InBi in Cmce, neutral Bi-on-In antisite, 32-atom cell; DFT-PBEsol; mean outward shift of the defect site's first shell of neighbours: 0.006 Å; largest shift of a host atom: 0.162 Å
Ga2In5As3Sb4 in Cm, neutral Sb-on-In antisite defect (site 5 of 5), supercell of 42 atoms; DFT-r2SCAN; mean outward shift of the defect site's first shell of neighbours: 0.119 Å; largest shift of a host atom: 0.286 Å
Sn2CaK2S4 in C2/m, neutral S vacancy (5-fold site), supercell of 27 atoms; DFT-HSE06 (remark: doubtful: a label or description may not fit the structure that was computed); mean outward shift of the defect site's first shell of neighbours: -0.495 Å
TaVO4 in I4_1md, neutral Ta vacancy, supercell of 36 atoms; DFT-r2SCAN; mean outward shift of the defect site's first shell of neighbours: 0.185 Å; largest shift of a host atom: 0.331 Å
CrTa2S6 in C2/m, neutral S vacancy (next to 2 Cr and 1 Ta), supercell of 36 atoms; rVV10; mean outward shift of the defect site's first shell of neighbours: 0.286 Å; largest shift of a host atom: 0.587 Å
Zn3AgRh2 in Cmmm, neutral Ag-on-Zn antisite defect (14-fold site), supercell of 24 atoms; DFT-r2SCAN; mean outward shift of the defect site's first shell of neighbours: 0.024 Å; largest shift of a host atom: 0.100 Å
Mg8Pt2Bi3 in Cmmm, neutral Pt vacancy, 26-atom cell; DFT-r2SCAN; mean outward shift of the defect site's first shell of neighbours: 0.065 Å; largest shift of a host atom: 0.909 Å
In5CoY in P4/mmm, neutral In-on-Y antisite defect, supercell of 28 atoms; DFT-r2SCAN; mean outward shift of the defect site's first shell of neighbours: -0.011 Å; largest shift of a host atom: 0.090 Å